First-principles data

[hybrid DFT (HSE06)] Ru2CoNi2Al5 (1 1 0) (P4mm), 4.2 Å film: mean density of states in a window of roughly ±0.2 eV centred on E_F = 0.402 states/eV per atom
[hybrid DFT (HSE06)] TaNb2 (0 0 1) (I4/mmm), 4.9 Å film (remark: doubtful: it includes the strain energy of another functional's geometry): surface energy = 2.37 J m⁻²
[DFT-PBEsol] Sc2Mn2Fe3CoC2 (Fmmm): volume = 11.0 Å^3/atom
[DFT (r2SCAN)] HfPdZn2 (1 1 0) (F-43m), 8.9 Å film: mean density of states in a window of roughly ±0.2 eV centred on E_F = 0.605 states/eV per atom
[hybrid DFT (HSE06)] Ba2Cu2Cd2S5 (1 0 0) (C2/m), 19.9 Å film: electron affinity χ = 2.18 eV
[rSCAN] LaTlSeTe (11-20) (R3m), 11.2 Å film (remark: doubtful: it includes the strain energy of another functional's geometry): surface energy = 0.54 J m⁻²
[DFT (r2SCAN)] Ti2Zn5Si (Pbam) (remark: without LO-TO splitting): maximum zone-center phonon frequency (no LO-TO splitting) = 366 cm^-1
[HISS] Ga3Al2P5 (1 0 0) (C2), 4.3 Å film: calculated minimum direct energy gap = 1.672 eV
[DFT-PBEsol] Yb2SnGe2 (P4/mbm), neutral Ge vacancy, 30-atom cell, from the pure elements: defect formation energy = 1.15 eV
[SevenNet-0 (machine-learned potential)] TiTa2Ru5Al2 (P4/mmm): Hill shear modulus = 53.82 GPa, VRH-averaged elastic modulus E = 149.8 GPa, elastic stiffness constant C11 = 299.0 GPa, elastic stiffness constant C12 = 191.8 GPa, elastic stiffness constant C13 = 199.1 GPa, elastic stiffness constant C33 = 292.0 GPa
[HSE06+D3] PtSSe (Pm), sheet, 1 layer: cleavage energy E_cl = 0.34 J m⁻²
[DFT (r2SCAN)] Ni (Fm-3m), Pb substituting for Ni, 1 in 27 (remark: doubtful: it includes the strain energy of another functional's geometry): ΔE_sub = 1.83 eV
[DFT (r2SCAN)] Hf3TiC4 (C2/m), Zr substituting for Ti, 1 in 6: mean density of states in a window of roughly ±0.4 eV centred on E_F = 0.132 states/eV per atom
[rev-vdW-DF2] Ti2Cl3Br3 (P-62m), neutral missing Ti atom (VTi), 24-atom cell: mean density of states in a window of roughly ±0.4 eV centred on E_F = 0.159 states/eV per atom
[hybrid DFT (HSE06)] SrMnRhGe2 (1 0 0) (I-4m2), 8.2 Å film: net magnetic moment μ = 0.71 μB per atom
[DFT-PBEsol] CrFeSb4 (1 1 0) (P2/m), 11.1 Å film: vacuum work function = 4.53 eV